First-principles data

DFT (r2SCAN) gives K₂C₂ (potassium carbide) (space group I4₁/acd, No. 142) an electron effective mass of 1.30 m_e.
r2SCAN+rVV10 predicts that LuSI (space group Pmmn, No. 59) has an electron effective mass of 0.71 m_e.
r2SCAN+rVV10 predicts that Lu₂Br₃ (space group C2/m, No. 12) has an electron effective mass of 1.40 m_e.
r2SCAN+U gives MgFeAlO4 (space group P4122) an electron effective mass of 11.00 m_e.